Computed values

r2SCAN+rVV10 run on α-cristobalite SiO2(101) at a hydroxyl coverage of 4.9 nm⁻² (one OH per silanol Si), reaction O-H* + GeCl4 + NMe3 → O-GeCl3* + NMe3·HCl (first ligand exchange), 1.63 nm² surface cell finished: ZPE correction to the activation energy relative to the adsorbed state = 0.03 eV, ΔZPE (separated reactants → transition state) = 0.01 eV, zero-point correction to the co-adsorption energy of both molecules before reaction = -0.02 eV, zero-point vibrational energy (ZPVE) correction to the energy of reaction, from separated reactants to separated products = -0.02 eV